Crystal & Case & Theory & Remark & Result \\
\hline
Cu_4 cluster on TiN(111) with F at 100% of the next-layer N sites & lowest form found, unreacted with the surface & RPBE & the same calculation in r2SCAN+rVV10 missed its lab check; the intact adatom is only metastable; an idealized termination & energy gain per atom on clustering of isolated adatoms (positive if clustering is favorable) 1.41 eV; detachment energy of one atom to an isolated adatom 2.05 eV \\
Zn5 cluster on Al(111) & lowest form found, unreacted with the surface & GGA-PBEsol & the same calculation in r2SCAN+rVV10 missed its lab check; a larger cell may hold a lower, longer shape & energy gain per atom on clustering of isolated adatoms (positive if clustering is favorable) 0.36 eV; detachment energy of one atom to an isolated adatom 0.49 eV; ΔE per atom relative to bulk metal 0.26 eV; cohesive energy per atom of the adsorbed cluster, including its bonding to the surface, vs. free atoms (positive = bound) 1.32 eV; fragmentation energy into adsorbed clusters of 3 and 2 atoms 0.70 eV \\
a 5-atom Bi cluster on Ru(0001), with a full layer of H in fcc hollows & lowest form found, unreacted with the surface & r2SCAN+rVV10 & this method missed its lab check; includes the adatoms' reaction with the surface's H; a larger cell may hold a lower, longer shape & energy gain per atom on clustering of isolated adatoms (positive if clustering is favorable) -0.33 eV; detachment energy of one atom to an isolated adatom -0.98 eV \\
a 2-atom In cluster on bare β-Mo2N(001) & lowest form found, unreacted with the surface & GGA-PBEsol & the same calculation in r2SCAN+rVV10 missed its lab check & energy gain per atom on clustering of isolated adatoms (positive if clustering is favorable) -0.07 eV; detachment energy of one atom to an isolated adatom -0.14 eV; cohesive energy per atom of the adsorbed cluster, including its bonding to the surface, vs. free atoms (positive = bound) 3.14 eV \\
a 4-atom W cluster on bare wurtzite ZnO(10-10) & lowest form found, unreacted with the surface & r2SCAN+rVV10 & this method missed its lab check; rests on an intact structure that is metastable against reacting with the surface & energy gain per atom on clustering of isolated adatoms (positive if clustering is favorable) 2.44 eV; detachment energy of one atom to an isolated adatom 3.42 eV \\
a 3-atom Mg cluster on bare MgO(100) & lowest form found, unreacted with the surface & r2SCAN+rVV10 & this method missed its lab check & energy gain per atom on clustering of isolated adatoms (positive if clustering is favorable) 0.15 eV; detachment energy of one atom to an isolated adatom 0.38 eV; ΔE per atom relative to bulk metal 1.12 eV; cohesive energy per atom of the adsorbed cluster, including its bonding to the surface, vs. free atoms (positive = bound) 0.70 eV \\
Re2 adsorbed on single-layer 1T-PtSe₂ & lowest form found, unreacted with the surface & r2SCAN+rVV10 & this method missed its lab check; rests on an intact structure that is metastable against reacting with the surface & energy gain per atom on clustering of isolated adatoms (positive if clustering is favorable) 1.03 eV; detachment energy of one atom to an isolated adatom 2.05 eV; ΔE per atom relative to bulk metal 4.74 eV; cohesive energy per atom of the adsorbed cluster, including its bonding to the surface, vs. free atoms (positive = bound) 3.22 eV \\
Bi_5 cluster supported on bare rutile TiO₂(110) & lowest form found, unreacted with the surface & r2SCAN+rVV10 & this method missed its lab check; depends on the slab's thickness & energy gain per atom on clustering of isolated adatoms (positive if clustering is favorable) 1.32 eV; detachment energy of one atom to an isolated adatom 1.50 eV; cohesive energy per atom of the adsorbed cluster, including its bonding to the surface, vs. free atoms (positive = bound) 2.26 eV; fragmentation energy into adsorbed clusters of 3 and 2 atoms 1.67 eV \\
zinc cluster (n = 4) on a bare theta-phase TaN(0001) substrate with an tantalum-terminated surface & lowest form found, unreacted with the surface & GGA-PBEsol & the same calculation in r2SCAN+rVV10 missed its lab check; a larger cell may hold a lower, longer shape & energy gain per atom on clustering of isolated adatoms (positive if clustering is favorable) 0.00 eV; detachment energy of one atom to an isolated adatom 0.02 eV; ΔE per atom relative to bulk metal -0.49 eV; cohesive energy per atom of the adsorbed cluster, including its bonding to the surface, vs. free atoms (positive = bound) 2.07 eV; fragmentation energy into adsorbed clusters of 2 and 2 atoms 0.10 eV \\
Mn_4 cluster on monolayer MoSe₂ & lowest form found, unreacted with the surface & r2SCAN+rVV10 & this method missed its lab check & energy gain per atom on clustering of isolated adatoms (positive if clustering is favorable) 0.72 eV; cohesive energy per atom of the adsorbed cluster, including its bonding to the surface, vs. free atoms (positive = bound) 1.60 eV \\
a 6-atom Ir cluster on fluorinated α-Al2O3(0001), with 15.3 bridging F per nm² & lowest form found, unreacted with the surface & GGA-PBEsol & the same calculation in r2SCAN+rVV10 missed its lab check & energy gain per atom on clustering of isolated adatoms (positive if clustering is favorable) 4.70 eV; detachment energy of one atom to an isolated adatom 6.41 eV; ΔE per atom relative to bulk metal 3.62 eV; cohesive energy per atom of the adsorbed cluster, including its bonding to the surface, vs. free atoms (positive = bound) 4.75 eV; fragmentation energy into adsorbed clusters of 4 and 2 atoms 6.43 eV; fragmentation energy into adsorbed clusters of 3 and 3 atoms 7.92 eV \\
Bi3 cluster on Pt(111) & lowest form found, unreacted with the surface & GGA-PBEsol & the same calculation in r2SCAN+rVV10 missed its lab check; a larger cell may hold a lower, longer shape & energy gain per atom on clustering of isolated adatoms (positive if clustering is favorable) -0.31 eV; detachment energy of one atom to an isolated adatom -0.54 eV; cohesive energy per atom of the adsorbed cluster, including its bonding to the surface, vs. free atoms (positive = bound) 4.48 eV \\
Sb_6 on clean InP(110) & lowest form found, unreacted with the surface & GGA-PBEsol & the same calculation in r2SCAN+rVV10 missed its lab check & energy gain per atom on clustering of isolated adatoms (positive if clustering is favorable) 0.88 eV; detachment energy of one atom to an isolated adatom 1.41 eV; cohesive energy per atom of the adsorbed cluster, including its bonding to the surface, vs. free atoms (positive = bound) 3.13 eV; fragmentation energy into adsorbed clusters of 4 and 2 atoms 1.14 eV; fragmentation energy into adsorbed clusters of 3 and 3 atoms 1.89 eV \\
Sn_5 on clean RuO₂(110) & lowest form found, unreacted with the surface & r2SCAN+rVV10 & this method missed its lab check; the slab's magnetism may be an artefact & energy gain per atom on clustering of isolated adatoms (positive if clustering is favorable) -0.25 eV; detachment energy of one atom to an isolated adatom -0.12 eV; cohesive energy per atom of the adsorbed cluster, including its bonding to the surface, vs. free atoms (positive = bound) 3.99 eV \\
3-atom W cluster on Si(100)-(2×1):H with one H on each dimer atom & lowest form found, including any reaction with the surface & GGA-PBEsol & the same calculation in r2SCAN+rVV10 missed its lab check; an atom lies within the surface; includes the cost of raising sunken adatoms to the surface; it reacts with the surface, and a lower structure may well be missing & energy gain per atom on clustering of isolated adatoms (positive if clustering is favorable) 0.75 eV \\
Pd_3 on the α-cristobalite SiO₂(101) surface, surface F concentration 4.9 nm⁻² & lowest form found, unreacted with the surface & r2SCAN+rVV10 & this method missed its lab check; an atom lies within the surface & energy gain per atom on clustering of isolated adatoms (positive if clustering is favorable) 0.75 eV; detachment energy of one atom to an isolated adatom 1.55 eV \\
a 6-atom Mn cluster on bare TiC(100) & lowest form found, unreacted with the surface & r2SCAN+rVV10 & this method missed its lab check & energy gain per atom on clustering of isolated adatoms (positive if clustering is favorable) 0.93 eV; detachment energy of one atom to an isolated adatom 1.05 eV; cohesive energy per atom of the adsorbed cluster, including its bonding to the surface, vs. free atoms (positive = bound) 2.91 eV; fragmentation energy into adsorbed clusters of 4 and 2 atoms 1.40 eV; fragmentation energy into adsorbed clusters of 3 and 3 atoms 1.58 eV \\
supported Mn_5 cluster on bare WC(0001), W-terminated & lowest form found, unreacted with the surface & RPBE & the same calculation in r2SCAN+rVV10 missed its lab check & energy gain per atom on clustering of isolated adatoms (positive if clustering is favorable) 0.37 eV; detachment energy of one atom to an isolated adatom 0.63 eV; cohesive energy per atom of the adsorbed cluster, including its bonding to the surface, vs. free atoms (positive = bound) 2.93 eV; fragmentation energy into adsorbed clusters of 3 and 2 atoms 0.72 eV \\
Mg6 adsorbed on single-layer 1T-HfS₂ & lowest form found, unreacted with the surface & r2SCAN+rVV10 & this method missed its lab check & energy gain per atom on clustering of isolated adatoms (positive if clustering is favorable) -0.10 eV; detachment energy of one atom to an isolated adatom -0.22 eV; ΔE per atom relative to bulk metal 0.40 eV; cohesive energy per atom of the adsorbed cluster, including its bonding to the surface, vs. free atoms (positive = bound) 1.42 eV; fragmentation energy into adsorbed clusters of 4 and 2 atoms 0.28 eV; fragmentation energy into adsorbed clusters of 3 and 3 atoms 0.30 eV \\
cluster of 3 Zn atoms on W(110) precovered with 0.5 ML of O at threefold sites in a (2×1) pattern & lowest form found, unreacted with the surface & r2SCAN+rVV10 & this method missed its lab check & energy gain per atom on clustering of isolated adatoms (positive if clustering is favorable) 0.27 eV; detachment energy of one atom to an isolated adatom 0.43 eV; ΔE per atom relative to bulk metal 0.29 eV; cohesive energy per atom of the adsorbed cluster, including its bonding to the surface, vs. free atoms (positive = bound) 1.40 eV \\
In_4 on clean NiAl(110) & lowest form found, unreacted with the surface & r2SCAN+rVV10 & this method missed its lab check & energy gain per atom on clustering of isolated adatoms (positive if clustering is favorable) 0.16 eV; detachment energy of one atom to an isolated adatom 0.27 eV; cohesive energy per atom of the adsorbed cluster, including its bonding to the surface, vs. free atoms (positive = bound) 3.01 eV; fragmentation energy into adsorbed clusters of 2 and 2 atoms 0.39 eV \\
4-atom Mg cluster on hydroxylated monoclinic HfO₂(-111), with 2.3 terminal OH and 2.3 bridging OH per nm² & lowest form found, unreacted with the surface & HSE06+D3(BJ)//r2SCAN+rVV10 & the same calculation in r2SCAN+rVV10 missed its lab check & energy gain per atom on clustering of isolated adatoms (positive if clustering is favorable) 0.43 eV; cohesive energy per atom of the adsorbed cluster, including its bonding to the surface, vs. free atoms (positive = bound) 1.17 eV; fragmentation energy into adsorbed clusters of 2 and 2 atoms 0.44 eV \\
cluster of 5 In atoms on Mo(110) precovered with 0.5 ML of O at threefold sites in a (2×1) pattern & lowest form found, unreacted with the surface & r2SCAN+rVV10 & this method missed its lab check; a larger cell may hold a lower, longer shape & energy gain per atom on clustering of isolated adatoms (positive if clustering is favorable) 0.10 eV; detachment energy of one atom to an isolated adatom 0.14 eV; cohesive energy per atom of the adsorbed cluster, including its bonding to the surface, vs. free atoms (positive = bound) 2.84 eV; fragmentation energy into adsorbed clusters of 3 and 2 atoms -0.02 eV \\
a 6-atom Mo cluster on bare α-MoO3(010) & lowest form found, unreacted with the surface & rev-vdW-DF2 & the same calculation in r2SCAN+rVV10 missed its lab check; an atom lies within the surface; a larger cell may hold a lower, longer shape & energy gain per atom on clustering of isolated adatoms (positive if clustering is favorable) 0.23 eV; detachment energy of one atom to an isolated adatom -0.37 eV; ΔE per atom relative to bulk metal 1.10 eV; cohesive energy per atom of the adsorbed cluster, including its bonding to the surface, vs. free atoms (positive = bound) 5.66 eV; fragmentation energy into adsorbed clusters of 3 and 3 atoms -0.93 eV \\